FeB2O4 (C2/c) was studied in DFT-HSE06 (remark: not the ground state), where its theoretical band gap equals 3.6 eV.

AlBP2 (P3m1) (+1% [11-20] uniaxial strain) was studied in mBJ, where its theoretical band gap equals 1.2 eV.